formula	case	theory	remark	binding energy E_b of the molybdenum 3d5/2 level with respect to the Fermi energy after calibration to one experimental line [eV]	Mo 3d5/2 core-level shift with respect to the substrate line [eV]
Mo(110) slab with a p(2×1) array of O adatoms in threefold-coordinated hollows (½ monolayer)	surface Mo atom (bonded to O, H and 10 Mo; 1.2 Å below the adsorbate-free surface's top heavy atom) beside reacted Ta(NMe2)5 (split into C8H24N4Ta (on Mo and O) and C2H6N (on Mo)), coverage 0.89 × 10¹⁴ cm⁻²	RPBE ΔSCF on r2SCAN+rVV10 geometries	its lab check passed, but had no case like this; other products may be lower	227.87	-0.03